Calculated properties

Calculations on O6TeTiZn (P-31c) with r²SCAN yield a formation energy from the elements of -1.90 eV/atom.